Computed values

We ran LAK on r2SCAN geometries on an O atom (bonded to 1 In and 2 Ga at 1.81 to 2.09 Å) in amorphous In-Ga oxide (In:Ga = 1:5) (defect-free, quenched sample 4) (remark: such values missed their lab check; a learned potential made the glass) and found that its ¹⁷O quadrupolar coupling constant C_Q is 6.01 MHz.
We ran LAK on r2SCAN geometries on an O atom (bonded to 3 Ga; 3.98 Å from the defect) at an O vacancy (charge 0; the missing O was bonded to 2 In and 1 Ga; nearest metals In at 1.9 Å, In at 2.1 Å, Ga at 2.1 Å, In at 3.4 Å and In at 3.5 Å) in In-Ga-O in the amorphous phase (In:Ga at. ratio 3:1) (remark: such values missed their lab check; a learned potential made the glass; it may ionize in a larger cell) and found that its ¹⁷O quadrupolar coupling constant C_Q is 4.59 MHz.
When an O atom (bonded to 3 Ga; 3.97 Å from the defect) at interstitial H (charge -1; as H on metal; nearest metals Ga at 1.6 Å, Ga at 1.8 Å, Zn at 2.8 Å, Ga at 3.1 Å and In at 3.2 Å) in amorphous 1:4:1 indium-gallium-zinc oxide is calculated with LAK on r2SCAN geometries (remark: such values missed their lab check; a learned potential made the glass; usually not the lowest form at this charge), the ¹⁷O quadrupolar coupling constant C_Q is 5.92 MHz.
When an O atom (bonded to 2 Ga and 1 Zn; to 2 Ga and 2 Zn without the defect; 3.11 Å from the defect) at interstitial H (charge +1; as a hydroxyl; nearest metals Ga at 2.4 Å, Zn at 2.6 Å, Zn at 2.9 Å, Ga at 3.2 Å and Zn at 3.2 Å) in Ga-Zn-O in the amorphous phase (Ga:Zn at. ratio 1:1) is calculated with HSE06 on r2SCAN geometries (remark: such values missed their lab check; a learned potential made the glass; includes a lasting rearrangement of the glass), the ¹⁷O quadrupolar coupling constant C_Q is 4.77 MHz.
When an O atom (bonded to 2 Ga and 1 Zn at 1.81 to 1.93 Å) in Ga-Zn-O in the amorphous phase (Ga:Zn at. ratio 2:1) (non-defective cell, melt-quench realization 5) is calculated with r2SCAN with semicore states (remark: such values missed their lab check; a learned potential made the glass), the ¹⁷O quadrupolar coupling constant C_Q is 4.90 MHz.
When an O atom (bonded to 1 In and 2 Ga; to 2 In and 2 Ga without the defect; 3.76 Å from the defect) at an O vacancy (charge +2; the missing O was bonded to 1 In and 2 Ga; nearest metals In at 2.0 Å, Ga at 2.3 Å, Ga at 2.5 Å, Ga at 3.5 Å and Ga at 3.7 Å) in amorphous In-Ga-Zn oxide (In:Ga:Zn = 2:3:1) is calculated with LAK on r2SCAN geometries (remark: such values missed their lab check; a learned potential made the glass; includes a lasting rearrangement of the glass), the ¹⁷O quadrupolar coupling constant C_Q is 4.06 MHz.
When an O atom (of a hydroxyl; neighbours Zn at 1.96 Å (which has 3 O), Zn at 2.02 Å (4 O), Zn at 2.04 Å (4 O); H at 1.026 Å; 1.03 Å from the defect) at an O vacancy holding two H (charge +2; as one H on metal and a hydroxyl; the missing O was bonded to 4 Zn; nearest metals Zn at 1.7 Å, Zn at 2.0 Å, Zn at 2.2 Å, Zn at 2.6 Å and In at 3.1 Å) in In-Zn-O in the amorphous phase (In:Zn at. ratio 1:5) is calculated with HSE06 on r2SCAN geometries (remark: such values missed their lab check; a learned potential made the glass; includes a lasting rearrangement of the glass), the ¹⁷O quadrupolar coupling constant C_Q is 3.46 MHz and the asymmetry parameter η of the electric field gradient tensor is 0.66.
We ran HSE06 on r2SCAN geometries on an O atom (bonded to 2 In and 1 Ga; 3.47 Å from the defect) at an O vacancy holding one H (charge -1; as H on metal; the missing O was bonded to 1 In and 2 Ga; nearest metals Ga at 1.7 Å, In at 2.0 Å, Ga at 3.0 Å, Ga at 3.5 Å and Ga at 3.5 Å) in amorphous In-Ga oxide (In:Ga = 1:1) (remark: such values missed their lab check; a learned potential made the glass; it may ionize in a larger cell; metals trap two of the electrons, and in HSE06 such forms are almost never as stable as charge +1; includes a lasting rearrangement of the glass) and found that its ¹⁷O quadrupolar coupling constant C_Q is 6.60 MHz.
We ran HSE06 on r2SCAN geometries on an O atom (bonded to 3 In and 1 Zn; 3.02 Å from the defect) at interstitial H (charge -1; as a hydroxyl; nearest metals Zn at 2.6 Å, In at 2.6 Å, Ga at 2.6 Å, Zn at 2.6 Å and Ga at 2.7 Å) in amorphous 5:1:3 indium-gallium-zinc oxide (remark: such values missed their lab check; a learned potential made the glass; it may ionize in a larger cell; metals trap two of the electrons, and in HSE06 such forms are almost never as stable as charge +1; includes a lasting rearrangement of the glass) and found that its ¹⁷O quadrupolar coupling constant C_Q is 2.22 MHz.
We ran HSE06 on r2SCAN geometries on an O atom (bonded to 2 In and 2 Zn; 3.42 Å from the defect) at interstitial H (charge +1; as a hydroxyl; nearest metals Zn at 2.4 Å, In at 2.8 Å, In at 2.8 Å, In at 2.9 Å and In at 3.2 Å) in In-Zn-O in the amorphous phase (In:Zn at. ratio 2:1) (remark: such values missed their lab check; a learned potential made the glass) and found that its ¹⁷O quadrupolar coupling constant C_Q is -2.17 MHz.
When an O atom (bonded to 3 Ga; 3.77 Å from the defect) at interstitial H (charge -1; as a hydroxyl; nearest metals Ga at 2.5 Å, Ga at 2.8 Å, Ga at 2.8 Å, Ga at 2.8 Å and Zn at 3.2 Å) in amorphous Ga-Zn oxide (Ga:Zn = 5:1) is calculated with LAK on r2SCAN geometries (remark: such values missed their lab check; a learned potential made the glass; metals trap two of the electrons), the ¹⁷O quadrupolar coupling constant C_Q is 4.98 MHz.
When an O atom (bonded to 1 In and 2 Ga; 2.63 Å from the defect) (the higher in coupling of 2 such) at an O vacancy holding two H (charge 0; as two H on metals; the missing O was bonded to 3 Ga; nearest metals Ga at 1.9 Å, Ga at 2.3 Å, Ga at 2.4 Å, Ga at 2.9 Å and Ga at 3.0 Å) in In-Ga-O in the amorphous phase (In:Ga at. ratio 1:2) is calculated with HSE06 on r2SCAN geometries (remark: such values missed their lab check; a learned potential made the glass), the ¹⁷O quadrupolar coupling constant C_Q is 4.30 MHz.
We ran LAK on r2SCAN geometries on an O atom (bonded to 1 In and 2 Zn; 3.09 Å from the defect) at an O vacancy holding one H (charge -1; as H on metal; the missing O was bonded to 1 In and 3 Zn; nearest metals Zn at 1.5 Å, Zn at 1.9 Å, In at 2.2 Å, Zn at 2.7 Å and Zn at 2.9 Å) in In-Zn-O in the amorphous phase (In:Zn at. ratio 1:3) (remark: such values missed their lab check; a learned potential made the glass; it may ionize in a larger cell; metals trap two of the electrons, and in HSE06 such forms are almost never as stable as charge +1) and found that its ¹⁷O quadrupolar coupling constant C_Q is 4.26 MHz.
When an O atom (bonded to 1 In, 1 Ga and 1 Zn; 3.92 Å from the defect) at interstitial H (charge +1; as a hydroxyl; nearest metals Zn at 2.4 Å, Zn at 2.5 Å, In at 2.6 Å, Ga at 2.6 Å and Ga at 2.8 Å) in amorphous 4:1:1 indium-gallium-zinc oxide is calculated with HSE06 on r2SCAN geometries (remark: such values missed their lab check; a learned potential made the glass), the ¹⁷O quadrupolar coupling constant C_Q is 5.42 MHz.
We ran LAK on r2SCAN geometries on an O atom (bonded to 3 In and 1 Zn; 2.59 Å from the defect) at an O vacancy holding one H (charge +1; as H on metal; the missing O was bonded to 2 In and 1 Zn; nearest metals Zn at 1.9 Å, In at 2.2 Å, In at 2.6 Å, Zn at 2.7 Å and In at 3.3 Å) in In-Zn-O in the amorphous phase (In:Zn at. ratio 5:1) (remark: such values missed their lab check; a learned potential made the glass; includes a lasting rearrangement of the glass; the sign means little, as η is near 1) and found that its ¹⁷O quadrupolar coupling constant C_Q is 0.58 MHz.
When an O atom (neighbours In at 2.04 Å (which has 6 O), In at 2.07 Å (5 O), In at 2.12 Å (6 O); 2.58 Å from the defect) at an O vacancy (charge 0; the missing O was bonded to 3 In and 1 Ga; nearest metals Ga at 1.6 Å, In at 2.0 Å, In at 2.6 Å, In at 2.6 Å and In at 3.6 Å) in amorphous 3:2:1 indium-gallium-zinc oxide is calculated with HSE06 on r2SCAN geometries (remark: such values missed their lab check; a learned potential made the glass), the ¹⁷O quadrupolar coupling constant C_Q is 5.33 MHz and the asymmetry parameter η of the electric field gradient tensor is 0.12.
We ran HSE06 on r2SCAN geometries on an O atom (bonded to 4 Zn; 3.83 Å from the defect) at an O vacancy holding two H (charge +2; as one H on metal and a hydroxyl; the missing O was bonded to 1 Ga and 3 Zn; nearest metals Ga at 1.8 Å, Zn at 1.9 Å, Zn at 2.5 Å, Ga at 3.2 Å and Zn at 3.2 Å) in Ga-Zn-O in the amorphous phase (Ga:Zn at. ratio 1:5) (remark: such values missed their lab check; a learned potential made the glass) and found that its ¹⁷O quadrupolar coupling constant C_Q is 1.92 MHz.
When an O atom (neighbours Zn at 1.92 Å (which has 4 O), In at 2.07 Å (4 O), In at 2.12 Å (4 O); 1.87 Å from the defect) at an O vacancy (charge +2; the missing O was bonded to 1 In, 1 Ga and 1 Zn; nearest metals Zn at 1.8 Å, In at 2.3 Å, Ga at 2.5 Å, Ga at 3.5 Å and In at 4.0 Å) in reduced-density amorphous InGaZnO4 (ρ = 5.24 g cm⁻³) is calculated with LAK on r2SCAN geometries (remark: such values missed their lab check; a learned potential made the glass; includes a lasting rearrangement of the glass), the ¹⁷O quadrupolar coupling constant C_Q is 5.85 MHz and the asymmetry parameter η of the electric field gradient tensor is 0.09.
When an O atom (bonded to 3 Ga at 1.81 to 1.86 Å) in amorphous Ga2O3 (non-defective cell, melt-quench realization 7) is calculated with r2SCAN with semicore states (remark: such values missed their lab check; a learned potential made the glass), the ¹⁷O quadrupolar coupling constant C_Q is 5.37 MHz.
We ran HSE06 on r2SCAN geometries on an O atom (bonded to 1 In and 2 Zn; to 1 In, 1 Ga and 2 Zn without the defect; 3.25 Å from the defect) at an O vacancy (charge 0; the missing O was bonded to 1 Ga and 3 Zn; nearest metals Zn at 1.2 Å, Ga at 1.9 Å, Zn at 2.3 Å, Zn at 2.6 Å and Zn at 3.6 Å) in amorphous 2:1:2 indium-gallium-zinc oxide (remark: such values missed their lab check; a learned potential made the glass) and found that its ¹⁷O quadrupolar coupling constant C_Q is -2.75 MHz.
When an O atom (bonded to 2 In and 1 Ga; 3.94 Å from the defect) at an O vacancy holding one H (charge +1; as H on metal; the missing O was bonded to 4 In; nearest metals In at 2.1 Å, In at 2.1 Å, In at 2.4 Å, In at 2.5 Å and Ga at 3.4 Å) in In-Ga-O in the amorphous phase (In:Ga at. ratio 2:1) is calculated with DFT-r2SCAN (remark: such values missed their lab check; a learned potential made the glass), the ¹⁷O quadrupolar coupling constant C_Q is 5.29 MHz and the asymmetry parameter η of the electric field gradient tensor is 0.57.
We ran HSE06 on r2SCAN geometries on an O atom (bonded to 1 In and 2 Zn; 2.87 Å from the defect) at interstitial H (charge +1; as a hydroxyl; nearest metals In at 2.4 Å, Zn at 2.4 Å, In at 2.7 Å, Zn at 2.7 Å and In at 2.7 Å) in In-Zn-O in the amorphous phase (In:Zn at. ratio 1:1) (remark: such values missed their lab check; a learned potential made the glass; the sign means little, as η is near 1) and found that its ¹⁷O quadrupolar coupling constant C_Q is 4.00 MHz.
When an O atom (bonded to 2 In and 1 Zn at 1.82 to 2.10 Å) in amorphous 5:1:6 indium-gallium-zinc oxide (non-defective cell, melt-quench realization 5) is calculated with LAK on r2SCAN geometries (remark: such values missed their lab check; a learned potential made the glass), the ¹⁷O quadrupolar coupling constant C_Q is 3.68 MHz.
We ran r2SCAN with semicore states on an O atom (bonded to 1 In and 3 Zn at 1.96 to 2.27 Å) in amorphous In-Ga-Zn oxide (In:Ga:Zn = 1:1:2) (defect-free, quenched sample 7) (remark: such values missed their lab check; a learned potential made the glass) and found that its ¹⁷O quadrupolar coupling constant C_Q is -1.81 MHz.